Task: estimate the hybrid DFT (HSE06) result for intermetallic IrCuAl4 [P4/mcc] (remark: without LO-TO splitting).
Answer: highest zone-center phonon 368 cm⁻¹

Q: What does HSE12 give for Ti2CSi [P63/mmc] (remark: without LO-TO splitting)?
A: The highest zone-center phonon is 665 cm⁻¹.

Task: estimate the DFT (PBEsol) result for potassium lutetium iron selenide (KLu2FeSe6) [R-3] (remark: without LO-TO splitting).
Answer: highest zone-center phonon 205 cm⁻¹

Q: What does DFT (PBEsol) give for InGa3As4 [Pmm2] (remark: without LO-TO splitting)?
A: The highest zone-center phonon is 260 cm⁻¹.

Task: estimate the PET-OMat-S (machine-learned potential) result for strontium ruthenium rhodium silicide (SrRuRhSi2) [I-4m2] (remark: without LO-TO splitting).
Answer: highest zone-center phonon 369 cm⁻¹

Q: What does SevenNet-l3i5 (machine-learned potential) give for GdAuZn2Ga [I-4m2] (remark: without LO-TO splitting)?
A: The highest zone-center phonon is 229 cm⁻¹.

Q: What does DFT (r2SCAN) give for cesium sodium indium chloride (CsNa2InCl6) [R3] (remark: without LO-TO splitting)?
A: The highest zone-center phonon is 271 cm⁻¹.

Task: estimate the DFT (PBEsol) result for CoPdNi4 [Cmmm] (+0.75% biaxial strain in the (001) plane) (remark: without LO-TO splitting).
Answer: highest zone-center phonon 276 cm⁻¹